monoclinic ZrO2 [P21/c], Cl on O's site next to La on Zr's site, charge -1, spin 1/2, on the O site with 3 Zr at a mean 2.09 Å, about C1 symmetry, nucleus: Zr with 6 O at 2.05 to 2.30 Å and 1 Cl at 2.49 Å, with the most spin by r2SCAN on HSE06 geometries (remark: hardly checked against measurements for such a metal; much of the isotropic part may be the PAW potential's error; the isotropic part is numerically unsure by about 3 MHz; the orbital term is left out, and may be large; the isotropic part lacks core polarization; in a test radical the isotropic part was over 25% off the all-electron value) → isotropic ⁹¹Zr hyperfine coupling a 48.6 MHz